transition-state theory with Eckart tunneling on PW6B95-D3(BJ)//ωB97X-D3(BJ) predicts that the gas-phase addition pathway from MoOCl4 + NH3 to Mo(NH2)(OH)Cl4 (remark: not checked against measurements; may be far slower at low pressure) has a log10 of the bimolecular rate constant in cm³/(molecule·s) at 100 °C (high-pressure limit) of -34.1, a log10 of the bimolecular rate constant in cm³/(molecule·s) at 200 °C (high-pressure limit) of -29.8, a log10 of the bimolecular rate constant in cm³/(molecule·s) at 300 °C (high-pressure limit) of -26.9 and a log10 of the bimolecular rate constant in cm³/(molecule·s) at 400 °C (high-pressure limit) of -24.8.